We ran r²SCAN+rVV10 on a free-standing (112) slab of tetragonal (P42/nmc) HfO2 with 8 cation layers (indexed on a 3.6 × 3.6 × 5.2 Å cell, with 1 NH3 taken up on each face per 36 Å² cell) (remark: not checked against measurements; it may have no barrier to the lower form; sensitive to the arrangement of H; only metastable; the k-mesh can miss a band edge) and found that its mean electron affinity χ of the two faces, referenced to the bulk conduction band minimum is 2.25 eV.